Q: What does revPBE give for Mo (Im-3m) (started as Fmmm)?
A: The density of states within about 0.2 eV of the Fermi energy is 0.629 states/eV per atom, the Fermi-surface average of v_F is 7.648 10⁵ m/s and the ΔE vs. BCC is -0.05 meV per atom.

Task: estimate the WC result for Au2PbPSb (Amm2) (+4.5% biaxial strain in the (001) plane, other dimensions held).
Answer: density of states within about 0.2 eV of the Fermi energy 0.461 states/eV per atom

Q: What does DFT-LDA give for Co₃Al₅ (Im3̄m)?
A: The density of states within about 0.2 eV of the Fermi energy is 0.588 states/eV per atom and the maximum local spin moment is 0.000 Bohr magnetons.

Q: What does GGA-PBEsol give for FeMnO₃ (R3c) (remark: not the ground state; doubtful)?
A: The density of states within about 0.2 eV of the Fermi energy is 0.514 states/eV per atom and the near-E_F spin polarization is -56.78 %.